Calculated properties

Formula, Symmetry, Case, Functional, Remark, Average electron effective mass [m₀]
CdSiO3, P21/c, -, r2SCAN, -, 0.39
aluminum sulfide (Al₂S₃), I4₁md, -, mBJ+SOC, -, 0.48
Cs₂MgSi, Cmcm, -, r2SCAN, -, 0.45
potassium tetrachloroaurate (KAuCl₄), P2₁/c, -, PBEsol, -, 0.84
MgSnO₂, I4mm, -, rev-vdW-DF2, -, 0.33
CaZrSeO₆, P312, +0.8% biaxial strain in the (11-20) plane, HSE06, -, 0.57
CuNbO3, R-3, -, LDA, -, 2.38
Sc₂Al₃BN₆, R3, +2% biaxial strain in the (0001) plane, PBEsol, -, 1.18
CsK₂Ag₃C₆, C2/m, -, r2SCAN, doubtful, 0.52
Tl₂NbSCl₅, I4mm, -, PBEsol, -, 1.25
MgHg₂ZnTe₄, P4̄m2, -, PBEsol, -, 0.04
C₄H₁₀N₄O₂, P1̄, at 2 GPa, rVV10, doubtful: the cell may not be fully relaxed, 1.72
Cd3HgTe4, R3m, -, r2SCAN, -, 0.05
KMgBiI₆, P312, +0.5% biaxial strain in the (0001) plane, HSE06, -, 1.05
MgLi₂SnS₄, P4̄2m, -, SOGGA, doubtful, 0.28
LiYTi₂O₆, R3, +1% uniaxial strain along [11-20], HSE06, doubtful, 1.77
C₆H₁₀Br₂HgN₂S₄, P1̄, -, rVV10, -, 1.75
C₄H₉NO₄Se, Pc, at 1 GPa, r2SCAN+D3(BJ), doubtful, 2.83
Cd3SiS2F6, P-3m1, -, GLLB-SC, -, 0.50
KAlSe2, I4/mcm, +1.2% biaxial strain in the (001) plane, PBEsol+D3(BJ), doubtful, 0.22
Cs₂CdSe₂, Ibam, -, PBEsol, -, 0.25
SbAsSe₄, P1̄, -, rev-vdW-DF2, doubtful: this method may have relaxed the cell to another structure than the given one, 0.23
Bi₂SiN₂O₂, P3̄m1, -, SCAN, -, 0.62
Ruddlesden-Popper strontium orthotitanate, -, +4.5% shear strain between [110] and [001], SOGGA11, doubtful, 0.68
MgCd₃Se₃Te, Amm2, on the lattice of MgZn3Se3Te, HSE06, "doubtful: a control may not isolate what it is meant to, or may not be quite as described", 0.16
Al2TeSe2, P1, -, MGGAC, -, 0.41
AlGaPbBr6, R3, +1% uniaxial strain along [11-20], r2SCAN+D3(BJ), doubtful: the result may have an error that comes from the set-up or the analysis, 2.00
Sr2NF, Fd-3m, -, OFR2, -, 0.36
strontium peroxide (SrO₂), I4/mmm, at 12 GPa, MVS, -, 0.56
Ga₂Al₃BAs₆, Cm, +2.4% biaxial strain in the (010) plane, r2SCAN, -, 0.15
AuSb3O6, P2/m, -, TM, doubtful: the gap is so narrow that the bands may be inverted, 0.84
Y₅Ga₃N₈, C222, on the lattice of Sc5Ga3N8, PBEsol, -, 0.29